Computed values

According to WC, nickel boride (NiB) [Pnma] (remark: doubtful: it includes the strain energy of another functional's geometry) has an energy relative to the Cmcm structure of 3.38 meV/atom.